Computed values

compound	space group	case	theory	remark	result
WP2	C2/m	neutral Cu interstitial, 36-atom cell	DFT (r2SCAN)	doubtful: the average over energy may be far from the value at the Fermi level itself, and can even change the other way	electronic density of states near the Fermi level (within about 0.4 eV) 0.269 states/eV per atom
KNaRu<sub>2</sub>O<sub>6</sub>	C2/c, #15	Ba on the K site (BaK), 1 in 4	revPBE0	not the ground state	calculated largest spacing between adjacent energy levels near the Fermi level 1.900 eV; calculated energy gap between occupied and unoccupied states 1.900 eV; M<sub>tot</sub> per cell 7 μB; max. atomic spin moment m<sub>s</sub> 0.507 μB
Ti<sub>2</sub>Ag	I4/mmm, #139	Na on the Ti site (NaTi), 1 in 18	BEEF-vdW	-	electronic density of states near the Fermi level (within about 0.4 eV) 0.833 states/eV per atom
Ba<sub>2</sub>RuFeO<sub>6</sub>	Fm-3m, #225	F on the O site (FO), 1 in 24	hybrid DFT (HSE06)	not the ground state; doubtful: the cells may be in different spin or electronic states, so their differences needn't come from the stated change	M<sub>tot</sub> per cell 31 μB
Zr<sub>3</sub>Ti<sub>3</sub>GeSi<sub>2</sub>	P31m, #157	neutral Zr vacancy defect (VZr), 27-atom cell	DFT (r2SCAN)	-	electronic density of states near the Fermi level (within about 0.4 eV) 0.763 states/eV per atom
Sr2Sb2Te	I4/mmm	(101) surface, 4.2 Å film	HISS	-	calculated energy band gap 1.12 eV
alpha-cesium tetraiodocadmate	-	neutral I vacancy defect (VI) (5-fold site), 28-atom cell	SCAN+rVV10	-	max. atomic spin moment m<sub>s</sub> 0.228 μB
SrAlSiH	P3m1	(11-20) surface, 16.8 Å film	HLE17	-	conduction band minimum below the vacuum level 3.71 eV
Y<sub>3</sub>NiSn<sub>5</sub>	P-62m, #189	(10-10) facet, 13.3 Å film	DFT (r2SCAN)	-	E<sub>vac</sub> − E<sub>F</sub> 3.27 eV
Gd<sub>2</sub>Bi<sub>2</sub>S<sub>3</sub>O<sub>3</sub>	Cm, #8	-	DFT (r2SCAN)	-	max. atomic spin moment m<sub>s</sub> 6.750 μB
Mo<sub>2</sub>Se<sub>3</sub>Te	Pm, #6	neutral Se-on-Te antisite defect (SeTe), 24-atom cell, from the pure elements	PET-MAD-S 1.6 (machine-learned potential)	doubtful: it includes the strain energy of another functional's geometry	formation energy E<sub>f</sub> -0.39 eV
CaCuPtGe<sub>2</sub>	I-4m2, #119	Na on the Ca site (NaCa), 1 in 5	PET-OMat-S (machine-learned potential)	-	energy of substitution 1.51 eV
TaNb3Mn2Ru6	I4mm	-	MS-PBEl	-	calculated energy band gap 0.00 eV
HfTe<sub>4</sub>	P4/mcc, #124	-	r2SCAN+SOC	-	electronic density of states near the Fermi level (within about 0.4 eV) 0.213 states/eV per atom
β′-Mg<sub>9</sub>Si<sub>5</sub>	-	Al on the Mg site (AlMg) (11-fold site), 1 in 18	r2SCAN+SOC	-	electronic density of states near the Fermi level (within about 0.4 eV) 0.142 states/eV per atom
Ge<sub>4</sub>Se<sub>7</sub>O	P1, #1	-	GW (G₀W₀@r2SCAN)	-	calculated energy band gap 2.58 eV